First-principles data

* InGaZnO4 (amorphous, quench rate = 270 K/ps), Zn atom (with a share of the trapped electrons; neighbours O at 1.95, 1.97 and 2.01 Å; nearest metal Ga at 2.56 Å; 1.66 Å from the defect) at an O vacancy (charge 0; the missing O was bonded to 1 In, 1 Ga and 2 Zn; nearest metals Zn at 1.7 Å, Zn at 1.7 Å, Ga at 1.7 Å, In at 2.4 Å and In at 3.4 Å): LAK on r²SCAN geometries (remark: such values missed their lab check; a learned potential made the glass; includes a lasting rearrangement of the glass) nuclear quadrupole coupling constant C_Q of ⁶⁷Zn -9.3 MHz, asymmetry ηQ of the quadrupole coupling tensor 0.58
* amorphous indium gallium zinc oxide with an atomic ratio of In:Ga:Zn = 1:3:6, Zn atom (bonded to 5 O at 2.00 to 2.21 Å), defect-free, quenched sample 1: r²SCAN with semicore states (remark: such values missed their lab check; a learned potential made the glass; the sign means little, as η is near 1) nuclear quadrupole coupling constant C_Q of ⁶⁷Zn -19.1 MHz
* amorphous indium gallium zinc oxide with an atomic ratio of In:Ga:Zn = 1:1:4, Zn atom (bonded to 4 O; 3.62 Å from the defect) at an O vacancy holding two H (charge 0; as two H on metals; the missing O was bonded to 1 Ga and 2 Zn; nearest metals Zn at 1.8 Å, Zn at 1.9 Å, Ga at 2.4 Å, Zn at 3.3 Å and Ga at 3.3 Å): r²SCAN (remark: such values missed their lab check; a learned potential made the glass; the sign means little, as η is near 1) nuclear quadrupole coupling constant C_Q of ⁶⁷Zn 13.5 MHz, asymmetry ηQ of the quadrupole coupling tensor 0.99
* amorphous indium gallium zinc oxide with an atomic ratio of In:Ga:Zn = 5:1:6, Zn atom (bonded to 4 O; 3.01 Å from the defect) at an O vacancy holding one H (charge +1; as H on metal; the missing O was bonded to 2 In and 2 Zn; nearest metals Zn at 1.9 Å, In at 2.0 Å, In at 2.2 Å, Zn at 2.4 Å and Zn at 3.0 Å): LAK on r²SCAN geometries (remark: such values missed their lab check; a learned potential made the glass) nuclear quadrupole coupling constant C_Q of ⁶⁷Zn 14.9 MHz
* amorphous indium gallium zinc oxide with an atomic ratio of In:Ga:Zn = 2:1:2, Zn atom (bonded to 4 O at 1.90 to 2.07 Å), defect-free, quenched sample 4: r²SCAN with semicore states (remark: such values missed their lab check; a learned potential made the glass) nuclear quadrupole coupling constant C_Q of ⁶⁷Zn -24.5 MHz
* amorphous indium gallium zinc oxide with an atomic ratio of In:Ga:Zn = 3:1:2, Zn atom (bonded to 4 O; 3.59 Å from the defect) at an O vacancy holding one H (charge -1; as H on metal; the missing O was bonded to 3 In; nearest metals In at 1.5 Å, In at 2.2 Å, Ga at 2.5 Å, In at 2.7 Å and In at 3.5 Å): HSE06 on r²SCAN geometries (remark: such values missed their lab check; a learned potential made the glass; it may ionize in a larger cell; metals trap two of the electrons, and in HSE06 such forms are almost never as stable as charge +1; includes a lasting rearrangement of the glass) nuclear quadrupole coupling constant C_Q of ⁶⁷Zn 15.1 MHz
* amorphous In-Ga-Zn oxide (In:Ga:Zn = 1:1:2), Zn atom (bonded to 4 O; 3.79 Å from the defect) at an O vacancy (charge +2; the missing O was bonded to 1 In and 2 Ga; nearest metals In at 2.2 Å, Ga at 3.0 Å, Ga at 3.0 Å, Zn at 3.1 Å and Ga at 3.4 Å): LAK on r²SCAN geometries (remark: such values missed their lab check; a learned potential made the glass) nuclear quadrupole coupling constant C_Q of ⁶⁷Zn -24.9 MHz
* amorphous In-Ga-Zn oxide (In:Ga:Zn = 5:1:3), Zn atom (bonded to 5 O; 3.77 Å from the defect) at an O vacancy holding one H (charge +1; as H on metal; the missing O was bonded to 3 In and 1 Zn; nearest metals Zn at 1.6 Å, In at 2.1 Å, In at 2.6 Å, Zn at 3.0 Å and In at 3.0 Å): LAK on r²SCAN geometries (remark: such values missed their lab check; a learned potential made the glass) nuclear quadrupole coupling constant C_Q of ⁶⁷Zn 17.4 MHz
* amorphous In-Zn-O with In:Zn = 1:1, Zn atom (bonded to 4 O at 1.96 to 2.06 Å), defect-free, quenched sample 4: HSE06 on r²SCAN geometries (remark: such values missed their lab check; a learned potential made the glass) nuclear quadrupole coupling constant C_Q of ⁶⁷Zn 34.7 MHz
* amorphous In-Zn-O with In:Zn = 1:3, Zn atom (bonded to 3 O; to 4 O without the defect; 1.81 Å from the defect) at an O vacancy (charge 0; the missing O was bonded to 1 In and 3 Zn; nearest metals Zn at 1.6 Å, Zn at 1.8 Å, In at 1.9 Å, Zn at 3.1 Å and Zn at 3.2 Å): HSE06 on r²SCAN geometries (remark: such values missed their lab check; a learned potential made the glass; it may ionize in a larger cell) nuclear quadrupole coupling constant C_Q of ⁶⁷Zn -18.5 MHz
* amorphous In-Ga-Zn oxide (In:Ga:Zn = 1:3:2), Zn atom (bonded to 5 O; 3.31 Å from the defect) at an O vacancy (charge +2; the missing O was bonded to 1 In and 3 Ga; nearest metals Ga at 2.2 Å, In at 2.3 Å, Ga at 2.5 Å, Ga at 2.6 Å and Ga at 3.0 Å): r²SCAN (remark: such values missed their lab check; a learned potential made the glass) nuclear quadrupole coupling constant C_Q of ⁶⁷Zn -18.3 MHz, asymmetry ηQ of the quadrupole coupling tensor 0.30
* amorphous In-Zn-O with In:Zn = 2:1, Zn atom (neighbours O at 1.85, 1.92, 2.01 and 2.48 Å; nearest metal Zn at 2.98 Å; 1.92 Å from the defect) at an O vacancy (charge +2; the missing O was bonded to 3 In and 1 Zn; nearest metals Zn at 1.9 Å, In at 2.3 Å, In at 2.6 Å, In at 2.7 Å and In at 3.2 Å): r²SCAN (remark: such values missed their lab check; a learned potential made the glass) nuclear quadrupole coupling constant C_Q of ⁶⁷Zn 47.4 MHz, asymmetry ηQ of the quadrupole coupling tensor 0.59
* amorphous indium gallium zinc oxide with an atomic ratio of In:Ga:Zn = 2:1:1, Zn atom (bonded to 4 O; to 5 O without the defect; 3.50 Å from the defect) at an O vacancy holding one H (charge -1; as H on metal; the missing O was bonded to 2 In and 1 Ga; nearest metals In at 1.9 Å, Ga at 2.1 Å, In at 2.3 Å, Zn at 2.7 Å and Zn at 3.2 Å): HSE06 on r²SCAN geometries (remark: such values missed their lab check; a learned potential made the glass; it may ionize in a larger cell; metals trap two of the electrons, and in HSE06 such forms are almost never as stable as charge +1) nuclear quadrupole coupling constant C_Q of ⁶⁷Zn 38.0 MHz